Simulation summary

Formula, Symmetry, Case, observed, Theory, Remark, Conduction band minimum below the vacuum level [eV]
InGa3Se3S, -, "Zn substituting for Ga (next to 1 In, 1 S and 2 Se) in a sheet, 1 in 12", -, HISS, doubtful, 5.26
baddeleyite-type TiO2, P21/c, "(010) surface, 9.7 Å film", TiO2 (phase not stated): electron affinity 3.9 eV, LDA, -, 2.47
BaSnNb2O8, C2/m, "(100) surface, 9.0 Å film", -, r2SCAN, -, 4.31
Sb₂SeTe₂, -, 2D sheet, -, mTASK, -, 3.97
Mg₂AgGaSe₄, I-42m, "(100)-oriented surface, 6.0 Å thin film", -, HSE06, -, 4.14
C₃NH₅Br, -, "substitutional iodine impurity at the bromine site in a sheet, 16.7% I substitution", -, r2SCAN, doubtful, 2.90
orthorhombic bismuth manganese trioxide, -, "(100)-oriented surface, 5.6 Å thin film", -, HSE06, -, 4.31
ordered Ga₀.₈Al₀.₂P₀.₆As₀.₄, R3m, "(11-20)-oriented surface, 7.8 Å thin film", -, PBEsol, -, 4.23
RaAgSF, P4/nmm, "(100)-oriented surface, 8.6 Å thin film", -, TASK, -, 1.11
ordered ZnSn₀.₅Ge₀.₅As₂, I-4, "(100)-oriented surface, 5.7 Å thin film", -, BEEF-vdW, -, 4.86
GaSBr, Pmn2₁, "2D sheet, 2 ML", -, PBEsol+D3(BJ), -, 4.36
Sr₂ScBiO₆, P2₁/c, "(010)-oriented surface, 5.8 Å thin film", -, HSE06, -, 3.03